r2SCAN molecular dynamics predicts that one impact of a neutral 25 eV Ar atom on (2×1)-reconstructed silicon (100) surface with one fluorine atom bonded to each dimer atom (incident along the normal, aimed at a point 0.1 Å from the highest Si atom, on a line that passes 0.59 Å from F 1.5 Å above the top and 0.10 Å from Si at the top, slab at 0 K, at the moment of the greatest force on the projectile) (remark: one trajectory, not a mean) has a force experienced by the projectile of 26.4 eV/Å, a projectile distance to the closest fluorine atom of 1.59 Å, a depth of the projectile relative to the highest host atom (positive below, negative above) of -2.63 Å and an E_kin,proj of 11.20 eV.

r2SCAN molecular dynamics gives one impact of a neutral 4 eV Xe atom on bare Pt(111) (incident at 45° from the normal, on a line that passes 1.59 Å from Pt at the top and 1.69 Å from Pt at the top, slab at 0 K, at the moment of the greatest force on the projectile) (remark: one trajectory, not a mean) a force experienced by the projectile of 5.4 eV/Å, a projectile distance to the closest platinum atom of 2.36 Å, a depth of the projectile relative to the highest host atom (positive below, negative above) of -2.02 Å and an E_kin,proj of 2.13 eV.